Calculated properties

* wurtzite aluminum nitride, Ca atom occupying an Al lattice site complexed with a Ca atom occupying an Al lattice site, charge +1, spin 3/2, about C1 symmetry, nucleus: N with 2 Al at 1.85 to 1.86 Å and 2 Ca at 2.22 to 2.28 Å, with the most spin: DD-PBE0 on HSE06 geometries (remark: the ground state is unsure) isotropic ¹⁴N hfcc 5.38 MHz, ¹⁴N anisotropic hyperfine constant b (A∥ = a + 2b) 12.0 MHz, CQ(¹⁴N) 6.09 MHz, ∫(ρ↑ − ρ↓) dV over the atom's Voronoi cell 0.789 electrons